First-principles data

Cl diffusion along the Σ11 [1-10] symmetric tilt boundary with a (113) boundary plane in fcc Au by GGA-PBEsol (remark: the same calculation in r2SCAN missed its lab check) → activation energy for diffusion along [1-10] (including any defect formation energy) 0.89 eV, activation energy for diffusion along [33-2] (including any defect formation energy) 1.25 eV, activation energy difference relative to bulk diffusion, along the easiest direction 0.01 eV, lowest grain-boundary diffusion activation energy relative to bulk, including the segregation energy -0.45 eV